{"compound": "O-site vacancy in amorphous quaternary Al–Sn–Zn–O, Al:Sn:Zn = 1:2:4", "system": "12 sampled sites that can trap electrons, Fermi level at the conduction band minimum", "method": "DD-PBE0", "remark": "a learned potential made the glass; not checked against measurements", "proportion of sites with equilibrium charge state 0 [%]": 100}